DFT results

| formula | symmetry | system | method | remark | result |
|---|---|---|---|---|---|
| gas-phase reaction MoCl5 + HOSiH2OSiH2OH → Mo(OSiH2OSiH2OH)Cl4 + HCl | - | second reactant: a molecular model of a pair of neighbouring silanols; surface modeled: silica | ωB97X-D3(BJ) | the new group bends back onto the metal, which a surface may not allow | distance between the newly bonded Mo and O atoms in the first product 1.81 angstrom; Mayer's bond order for the new molybdenum-oxygen bond in the first-listed product 1.10; Hirshfeld charge of Mo in the first product 0.73 e |
| tungsten monocarbide | P-6m2, no. 187 | Co in solid solution, rich limits set by the pure elements or spontaneous vacancies, ignoring other compounds | r²SCAN | this method missed its lab check | equilibrium E_a for W-vacancy-assisted diffusion from the ground-state site, W-rich 9.56 eV; equilibrium E_a for C-vacancy-assisted diffusion from the ground-state site, W-rich 7.32 eV; equilibrium E_a for W-vacancy-assisted diffusion from the ground-state site, C-rich 9.10 eV; equilibrium E_a for C-vacancy-assisted diffusion from the ground-state site, C-rich 8.70 eV |